{"compound": "A15 IrNb3", "method": "DFT-r2SCAN", "lowest optical-branch frequency at the BZ center (negative for an imaginary mode) [cm-1]": 112.2, "total EPC strength λ": 0.479, "electron mean free path (EMFP) at 300 K [nm]": 5.423}